Simulation summary

GGA-PBEsol predicts that cubic BaTiO3 [Pm-3m] (-1.5% biaxial strain in the (001) plane) has a calculated lowest direct bandgap of 1.875 eV. In the lab, unstrained BaTiO3 (Pm-3m) shows a band gap of 3.41 eV (thermal gap from high-temperature equilibrium conductivity (above 600 C), conductivity minimum vs PO2). HSE06@PBE predicts that β-Ge3N4 [P63/m, hexagonal] (uniaxially strained by +2% along [0001], zero transverse strain) has a calculated lowest direct bandgap of 3.106 eV.